formula	system	theory	remark	result
Si0.5Ge0.5(100)-(2×1):H with one H per dimer atom	Cl atom (in Cl3Si; bonded to Si; one of 3 alike) of the adsorbed product of the step Si-H* + SiCl4 → Si-SiCl3* + HCl, at a coverage of 0.82/nm²	r²SCAN+rVV10	one random arrangement of the alloy; the product may have lower forms	length of the Cl–Si bond 2.05 Å; height above the topmost non-hydrogen atom of the adsorbate-free surface 3.0 Å
bare Rh(111)	Cl atom (bonded to Si, and to Rh of the surface; one of 3 alike) of intact adsorbed SiHCl3, coverage 1.01 per nm²	r²SCAN+rVV10	at best metastable, as a reacted form is lower	length of the Cl–Si bond 2.04 Å; Cl–Rh(surf) bond length 2.80 Å; height above the topmost non-hydrogen atom of the adsorbate-free surface 2.8 Å
bare InP(110)	Cl atom (in Cl5Si2; bonded to Si; one of 5 alike) of reacted Si2Cl6 (split into Cl5Si2 (on P) and Cl (on In)), coverage 0.68 per nm²	r²SCAN+rVV10	other products may be lower	length of the Cl–Si bond 2.05 Å; height above the topmost non-hydrogen atom of the adsorbate-free surface 2.3 Å
bare (101) surface of anatase TiO2	Cl atom (in Cl2HSi; bonded to Si, and to Ti of the surface; one of 2 alike) of reacted SiHCl3 (split into Cl2HSi (on O and Ti) and Cl (on Ti)), at a coverage of 0.86/nm²	r²SCAN+rVV10	other products may be lower	length of the Cl–Si bond 2.08 Å; Cl–Ti(surf) bond length 2.90 Å; height above the topmost non-hydrogen atom of the adsorbate-free surface 1.8 Å